First-principles data

At the DFT (r2SCAN) level, the Al-H pair (Al on Ir's site and interstitial H) in Ir (Fm-3m) (108-site supercell, 4.30 Å apart, sharing 1 host neighbour, H beside 6 Ir) shows a nearest H–Ir separation of 1.95 angstrom. According to DFT (r2SCAN), H trapped at a vacancy of Al in IrAl (Pm-3m) (H next to 2 Ir) (remark: the real crystal is probably full of vacancies, unlike this ideal one) has a nearest H–Ir separation of 1.75 angstrom and an off-centre distance of hydrogen from the closest ideal aluminum site (vacated) of 1.18 angstrom.